Computed values

Formula	Symmetry	Case	Functional	Remark	Result
monoclinic Si₄CSn₃	Pm	+2% uniaxial strain parallel to [010]	r²SCAN	-	cell parameter a 5.621 angstrom; lattice parameter b 3.947 angstrom; lattice constant c 7.990 angstrom; theoretical density 4.502 g/cm³; ⟨dNN⟩ 2.243 angstrom; d_min(Sn–first shell) 2.267 angstrom
orthorhombic CoSe (cobalt(II) selenide)	Cmcm	biaxially strained by +1% in the (001) plane	PBE	-	density of states within about 0.4 eV of the Fermi energy 0.932 states/eV per atom; max. atomic spin moment ms 0.889 Bohr magnetons; strain energy 1.240 meV/atom; half-trace of the in-plane stress tensor (compression negative) 1.609 GPa
CaPdCoSb2	P-4m2	-	PBE	-	ΔEf -0.41 eV/atom
hexagonal InGaTe₂ (indium gallium telluride)	P6̄m2	biaxially strained by -0.8% in the (0001) plane	rVV10	doubtful: the gap is so narrow that the bands may be crossed or inverted	calculated minimum direct band gap 0.365 eV
monoclinic MgMnOSe	Pm	-	MACE-MPA-0 (machine-learned potential)	-	largest normal-mode wavenumber at the simulation cell's Brillouin-zone center 295.9 1/cm
monoclinic TaNb₃C₂N₂	C2/m	+4.5% equibiaxial strain in (100), other strain components zero	PBE	-	density of states within about 0.2 eV of the Fermi energy 0.406 states/eV per atom; strain energy 86.66 meV/atom; half-trace of the in-plane stress tensor (compression negative) 25.71 GPa
CuSiSb2	P4/mmm	-	PBEsol	-	V/N 19.5 Å³/atom
cubic CaMg₇Ge₄ (calcium magnesium germanide)	P4̄3m	-	HSEsol	-	calculated minimum direct band gap 0.787 eV